Simulation summary

When FeNiSi (P63/mmc) is calculated with rev-vdW-DF2, the average DOS within approximately ±0.2 eV of the Fermi level is 1.073 states/eV per atom, the DOS spin polarization near E_F is -51.13 % and the maximum spin magnetic moment on a single atom is 1.602 μB.
When ZrNiGa (P-62m) is calculated with SCAN, the average DOS within approximately ±0.2 eV of the Fermi level is 0.349 states/eV per atom.
When ordered In0.75Al0.25Sb (R-3m) is calculated with DFT (r2SCAN), the average DOS within approximately ±0.2 eV of the Fermi level is 0.570 states/eV per atom.
When HfPb2 (Cmcm) is calculated with DFT (PBEsol) (remark: doubtful), the average DOS within approximately ±0.2 eV of the Fermi level is 0.394 states/eV per atom.
When EuZnSbF (P4/nmm) is calculated with DFT (r2SCAN), the average DOS within approximately ±0.2 eV of the Fermi level is 2.025 states/eV per atom, the DOS spin polarization near E_F is 99.01 % and the maximum spin magnetic moment on a single atom is 6.550 μB.
When LaCu3Sb2 (P-3m1) is calculated with hybrid DFT (HSE06), the average DOS within approximately ±0.2 eV of the Fermi level is 0.072 states/eV per atom.
When MgRuCo2C (P4/mmm) (+1.5% biaxial strain in the (001) plane) is calculated with DFT (r2SCAN) (remark: doubtful: the run may have ended in a false, metastable or unconverged electronic or spin state), the average DOS within approximately ±0.2 eV of the Fermi level is 0.840 states/eV per atom, the DOS spin polarization near E_F is -61.87 %, the maximum spin magnetic moment on a single atom is 1.497 μB, the orbital contribution to the magnetic moment of the most magnetic element is 0.055 μB, the strain energy per atom is 23.40 meV per atom and the ⟨σ_∥⟩ (tension positive) is 3.991 GPa.
We ran DFT (r2SCAN) on WIr3Ni4 (I4/mmm) (on the lattice of WCo3Ni4) and found that its average DOS within approximately ±0.2 eV of the Fermi level is 0.789 states/eV per atom.
We ran r2SCAN+rVV10 on VNi2Te6 (C2/m) and found that its average DOS within approximately ±0.2 eV of the Fermi level is 0.296 states/eV per atom, its DOS spin polarization near E_F is 22.82 % and its maximum spin magnetic moment on a single atom is 1.973 μB.
When Mn6BGe2 (P-62m) (+1.5% uniaxial strain along [11-20]) is calculated with DFT (PBEsol), the average DOS within approximately ±0.2 eV of the Fermi level is 0.736 states/eV per atom, the DOS spin polarization near E_F is 65.29 %, the maximum spin magnetic moment on a single atom is 2.402 μB, the strain energy per atom is 1.492 meV per atom and the uniaxial normal stress (compression negative) is 3.129 GPa.
We ran vdW-DF-cx on Ti4RuAu (P4/mmm) and found that its average DOS within approximately ±0.2 eV of the Fermi level is 0.620 states/eV per atom.
When Mg2NiGaO6 (R3) (+1% biaxial strain in the (0001) plane) is calculated with GAM, the average DOS within approximately ±0.2 eV of the Fermi level is 0.537 states/eV per atom, the DOS spin polarization near E_F is -86.74 % and the maximum spin magnetic moment on a single atom is 0.191 μB.
When HfTiNbSn (P4mm) (+0.8% biaxial strain in the (001) plane) is calculated with hybrid DFT (HSE06), the average DOS within approximately ±0.2 eV of the Fermi level is 0.457 states/eV per atom, the average Fermi velocity is 5.029 10⁵ m/s, the strain energy per atom is 1.827 meV per atom and the ⟨σ_∥⟩ (tension positive) is 1.715 GPa.
When 1T-NbS2 (P-3m1) is calculated with r2SCAN+D3(BJ), the average DOS within approximately ±0.2 eV of the Fermi level is 0.598 states/eV per atom, the average Fermi velocity is 4.534 10⁵ m/s and the energy per atom referenced to the R3m structure is 20.58 meV per atom.
We ran HSE12 on NiAs-type NbS (-3% uniaxial strain along [1-100]) and found that its average DOS within approximately ±0.2 eV of the Fermi level is 0.491 states/eV per atom, its average Fermi velocity is 7.313 10⁵ m/s, its strain energy per atom is 8.581 meV per atom and its uniaxial normal stress (compression negative) is -6.153 GPa.
When NbSn2S6 (C2/m) (+1.5% uniaxial strain along [001]) is calculated with r2SCAN+rVV10, the average DOS within approximately ±0.2 eV of the Fermi level is 0.197 states/eV per atom.
When Ti5Ta (P-62m) (-1.2% uniaxial strain along [0001]) is calculated with DFT (r2SCAN), the average DOS within approximately ±0.2 eV of the Fermi level is 1.329 states/eV per atom, the strain energy per atom is 1.285 meV per atom and the uniaxial normal stress (compression negative) is -2.134 GPa.
When Mn2FeCoO4 (I-4) is calculated with DFT (r2SCAN) (remark: not the ground state), the average DOS within approximately ±0.2 eV of the Fermi level is 0.468 states/eV per atom, the DOS spin polarization near E_F is -35.02 % and the maximum spin magnetic moment on a single atom is 4.347 μB.
We ran DFT (r2SCAN) on YCuAl4Ge2 (R-3m) and found that its average DOS within approximately ±0.2 eV of the Fermi level is 0.155 states/eV per atom, its shear modulus (VRH average) is 62.78 GPa, its aggregate Young's modulus Y (VRH) is 152.8 GPa, its elastic stiffness coefficient c11 is 179.4 GPa, its elastic stiffness coefficient c12 is 53.83 GPa and its elastic stiffness coefficient c13 is 43.24 GPa.
We ran hybrid DFT (HSE06) on Zr2MnIr2NiAl2 (P-4m2) and found that its average DOS within approximately ±0.2 eV of the Fermi level is 0.275 states/eV per atom.
We ran DFT (PBEsol) on Ti3IrPt2Si3 (P3m1) (remark: doubtful: the average over energy may be far from the value at the Fermi level itself, and can even change the other way) and found that its average DOS within approximately ±0.2 eV of the Fermi level is 0.468 states/eV per atom.
When Hf3Ti3CoSb2 (P-62m) (on the lattice of Hf3Zr3CoSb2) is calculated with DFT (r2SCAN), the average DOS within approximately ±0.2 eV of the Fermi level is 0.818 states/eV per atom, the shear modulus (VRH average) is 53.85 GPa, the aggregate Young's modulus Y (VRH) is 133.2 GPa, the elastic stiffness coefficient c11 is 167.2 GPa, the elastic stiffness coefficient c12 is 70.57 GPa and the elastic stiffness coefficient c13 is 40.16 GPa.
When Lu2SnO (P4/nmm) (+4.5% uniaxial strain along [110]) is calculated with DFT (r2SCAN), the average DOS within approximately ±0.2 eV of the Fermi level is 0.120 states/eV per atom, the strain energy per atom is 23.48 meV per atom and the uniaxial normal stress (compression negative) is 8.159 GPa.
We ran DFT (PBEsol) on Rh2Al3 (I4/mmm) and found that its average DOS within approximately ±0.2 eV of the Fermi level is 0.556 states/eV per atom.
We ran DFT (PBEsol) on MoCo2CuAl4 (R-3m) and found that its average DOS within approximately ±0.2 eV of the Fermi level is 0.802 states/eV per atom.
We ran BEEF-vdW on Ti2Ni4ZnAl (P-3m1) and found that its average DOS within approximately ±0.2 eV of the Fermi level is 0.848 states/eV per atom.
We ran hybrid DFT (HSE06) on MgCu2O3 (Cmmm) and found that its average DOS within approximately ±0.2 eV of the Fermi level is 0.281 states/eV per atom.
We ran DFT (r2SCAN) on In6GaBi (P4/mmm) (-1.5% biaxial strain in the (100) plane) and found that its average DOS within approximately ±0.2 eV of the Fermi level is 0.463 states/eV per atom and its ⟨σ_∥⟩ (tension positive) is -0.297 GPa.
We ran r2SCAN-L on Hg3PdGa2Al3 (P-62m) (remark: doubtful) and found that its average DOS within approximately ±0.2 eV of the Fermi level is 0.392 states/eV per atom.
When Ni5GaSi (P4/mmm) is calculated with WC, the average DOS within approximately ±0.2 eV of the Fermi level is 0.959 states/eV per atom.
When Nb8V (I4/mmm) is calculated with DFT (PBEsol), the average DOS within approximately ±0.2 eV of the Fermi level is 1.471 states/eV per atom.
When Zr2IrPd3Si4 (P-4m2) (on the lattice of Zr2IrNi3Si4) is calculated with r2SCAN+rVV10, the average DOS within approximately ±0.2 eV of the Fermi level is 0.312 states/eV per atom.